Compound	Symmetry	Case	Functional	Remark	Result	expt.
Br1 Cl1 Ti1	P4/nmm	neutral V_Cl, cell size N_atoms = 24	LDA	-	total magnetization of the cell 17 Bohr magnetons; largest local spin magnetic moment μ_spin 1.571 Bohr magnetons	-
Ag	Fm-3m	(110) surface, 17.6 Å film	SCC-DFTB (tight binding)	-	E_surf 1.22 J/m^2	Ag (Fm-3m): mean surface energy = 1.12 J/m² (solid at melting point)
Ag3 Cd1	P63/mmc	neutral Ag_Cd, cell size N_atoms = 24	r2SCAN+D3(BJ)	doubtful	DOS within ~0.4 eV of E_F 0.316 states/eV per atom	-
güggenite (MgCu2O3)	-	(010) surface, 9.5 Å slab	PBE	-	work function 5.48 eV	-
K1 O3 Rb1 Sn2	R-3m	-	SevenNet-0 (machine-learned potential)	-	shear modulus (VRH average) 12.89 GPa; Hill-averaged Young's modulus 31.38 GPa; second-order elastic constant C11 63.98 GPa; second-order elastic constant C12 16.86 GPa; second-order elastic constant C13 -0.18 GPa; second-order elastic constant C33 27.09 GPa	-
In1 O3 Sc1	P63/mmc	-	PBEsol	-	calculated maximum gap around the Fermi energy 2.304 eV; calculated energy gap between occupied and unoccupied states 2.304 eV	-
corundum-type In2O3	-	(10-11) surface, 6.9 Å slab	PBE	-	E_surf 0.81 J/m^2	-
B2 NiMn	Pm-3m	(110) surface, 10.1 Å slab	PBEsol	-	work function 4.72 eV	-